Simulation summary

- antipolar Pbca phase of ZrO2 with Sr and W substituted on 3.12% and 3.12% of the cation sites, respectively, 0 GPa, Zr30SrWO64 quasirandom supercell, single configuration: HSE06 on r2SCAN+rVV10 geometries (remark: not checked against measurements) highest occupied state relative to that of the ferroelectric Pca2_1 phase (anion alignment) -0.03 eV, lowest unoccupied level relative to that of the polar Pca21 phase, aligned at the anions -0.06 eV